hydroxylated anatase TiO2(001), with 4.7 terminal OH per nm², after adsorbing 1.6 HCl per nm², 1.28 nm² cell by r2SCAN+rVV10 (remark: from a provisional projection) -> average Cl–Ti ICOHP of added Cl bonded to 1 Ti -3.16 eV, ICOBI-derived mean bond order of Cl–Ti bonds formed by added Cl having 1 Ti in the first coordination shell 0.60
initially bare TiN(100), after replacing 5.6 N per nm² by 3 Cl each, 0.71 nm² cell by r2SCAN+rVV10 (remark: a rebuilt layer, which a real surface needn't reach; from a provisional projection) -> mean Cl–Ti pair ICOHP for added Cl located more than 0.6 Å below the topmost of its 2 bonded Ti -2.69 eV, mean Cl–Ti bond index ICOBI for added Cl located more than 0.6 Å below the topmost of its 2 bonded Ti 0.46